First-principles data

monoclinic ordered Mg₀.₇₅Zn₀.₂₅O in No. 12, (001) in-plane biaxial strain of -1.2% by DFT (PBEsol) -> electron effective mass 0.32 m_e
monoclinic ordered Si₀.₅Ge₂.₅N₄ in No. 6 by LAK -> electron effective mass 0.30 m_e